Calculated properties

Within r2SCAN, the point defect H_i in InHo2Ge2 (P4/mbm) (remark: 4f moments left out) is found to have a binding energy of a single interstitial H atom of -0.41 eV, a volume change on inserting one H atom of 3.2 Å^3 and a net cell magnetic moment change ΔM for one added H atom of 0.00 Bohr magnetons.

Within r2SCAN+U, the point defect H_i in Al4Ce4Ca4Ge3SiO24 (R3) is found to have a binding energy of a single interstitial H atom of -3.48 eV, a volume change on inserting one H atom of 2.8 Å^3 and a net cell magnetic moment change ΔM for one added H atom of -1 Bohr magnetons.

The point defect H_i in Co31Mn32 (Im-3m) was studied in r2SCAN, where its binding energy of a single interstitial H atom equals 0.76 eV, its volume change on inserting one H atom equals 1.5 Å^3, its net cell magnetic moment change ΔM for one added H atom equals 0.37 Bohr magnetons and its drop in the cell's total magnetization with one H atom added equals -0.37 Bohr magnetons.

Within r2SCAN, interstitial H in NiZnSi (F-43m) is found to have a binding energy of a single interstitial H atom of -1.15 eV, a volume change on inserting one H atom of 1.5 Å^3 and a net cell magnetic moment change ΔM for one added H atom of 0.00 Bohr magnetons.

The point defect H_i in MgLi6Te4 (P63mc) was studied in r2SCAN, where its binding energy of a single interstitial H atom equals -1.58 eV, its volume change on inserting one H atom equals 8.3 Å^3 and its net cell magnetic moment change ΔM for one added H atom equals 0.69 Bohr magnetons.

The point defect H_i in CdNaKTe2 (Cmc21) was studied in r2SCAN+rVV10, where its binding energy of a single interstitial H atom equals -1.78 eV and its volume change on inserting one H atom equals 0.3 Å^3.

Within r2SCAN, the point defect H_i in IrNi3 (Pm-3m) is found to have a binding energy of a single interstitial H atom of -0.25 eV, a volume change on inserting one H atom of 2.7 Å^3, a net cell magnetic moment change ΔM for one added H atom of 0.01 Bohr magnetons and a drop in the cell's total magnetization with one H atom added of -0.01 Bohr magnetons.

The point defect H_i in Mg3Sc (I-43m) was studied in r2SCAN (remark: in a cell of 16 atoms), where its binding energy of a single interstitial H atom equals 1.10 eV and its volume change on inserting one H atom equals 1.2 Å^3.

Within r2SCAN, interstitial H in Co5Si (P63/mmc) is found to have a binding energy of a single interstitial H atom of -0.09 eV, a volume change on inserting one H atom of 1.8 Å^3, a net cell magnetic moment change ΔM for one added H atom of -0.40 Bohr magnetons and a drop in the cell's total magnetization with one H atom added of 0.40 Bohr magnetons.

Interstitial H in Zr27C26 (Fm-3m) was studied in r2SCAN, where its binding energy of a single interstitial H atom equals 1.04 eV, its volume change on inserting one H atom equals -0.3 Å^3 and its net cell magnetic moment change ΔM for one added H atom equals 0.00 Bohr magnetons.

Within r2SCAN, interstitial H in TaN (P-6m2) is found to have a binding energy of a single interstitial H atom of -1.13 eV, a volume change on inserting one H atom of 2.0 Å^3 and a net cell magnetic moment change ΔM for one added H atom of 0.00 Bohr magnetons.

The point defect H_i in Ti6N7 (Cm) was studied in r2SCAN, where its binding energy of a single interstitial H atom equals 1.25 eV, its volume change on inserting one H atom equals -0.4 Å^3 and its net cell magnetic moment change ΔM for one added H atom equals 0.00 Bohr magnetons.

The point defect H_i in MnP-type platinum monogermanide was studied in r2SCAN, where its binding energy of a single interstitial H atom equals -1.24 eV, its volume change on inserting one H atom equals 8.2 Å^3 and its net cell magnetic moment change ΔM for one added H atom equals 0.00 Bohr magnetons.

The point defect H_i in Ti2ZrN3 (P-3m1) was studied in r2SCAN, where its binding energy of a single interstitial H atom equals -1.77 eV, its volume change on inserting one H atom equals 2.8 Å^3 and its net cell magnetic moment change ΔM for one added H atom equals 0.00 Bohr magnetons.

Within r2SCAN, the point defect H_i in Co4Si (P-1) is found to have a binding energy of a single interstitial H atom of -0.07 eV, a volume change on inserting one H atom of 2.0 Å^3, a net cell magnetic moment change ΔM for one added H atom of -0.73 Bohr magnetons and a drop in the cell's total magnetization with one H atom added of 0.73 Bohr magnetons.

Within r2SCAN+rVV10, the point defect H_i in Bi6SrBa (Fm-3m) is found to have a binding energy of a single interstitial H atom of -0.70 eV, a volume change on inserting one H atom of 8.5 Å^3 and a net cell magnetic moment change ΔM for one added H atom of 0.00 Bohr magnetons.